First-principles data

We ran r²SCAN on Y₂Fe₆Ge₃ (P6̄2m) and found that its minimum Fe–Fe interatomic distance is 2.35 Å, its Fe–Ge nearest-neighbor distance is 2.49 Å and its Y–Ge nearest-neighbor distance is 2.97 Å. We ran r2SCAN+U+rVV10 on Ga2VI8 (C2/m) and found that its Ga–I nearest-neighbor distance is 2.52 Å and its V–I nearest-neighbor distance is 2.86 Å. When Cs (P6₃/mmc) is calculated with r²SCAN, the minimum Cs–Cs interatomic distance is 5.59 Å. When LiTiF₄ (Cmmm) is calculated with r2SCAN+U, the Ti–F nearest-neighbor distance is 1.89 Å and the Li–F nearest-neighbor distance is 1.99 Å. We ran r²SCAN on La₈Co₃Ir₂ (C2/m) and found that its La–Co nearest-neighbor distance is 2.65 Å and its La–Ir nearest-neighbor distance is 2.86 Å. When Sc₃Ru₂Ir (P4/mmm) is calculated with r²SCAN, the Sc–Ru nearest-neighbor distance is 2.75 Å and the Sc–Ir nearest-neighbor distance is 2.79 Å. We ran r2SCAN+rVV10 on La₅As₄Se (I4/mmm) and found that its La–As nearest-neighbor distance is 3.01 Å and its La–Se nearest-neighbor distance is 3.08 Å. We ran r²SCAN on Dy5Tc2O12 (C2/m) and found that its Tc–O nearest-neighbor distance is 1.94 Å and its Dy–O nearest-neighbor distance is 2.21 Å.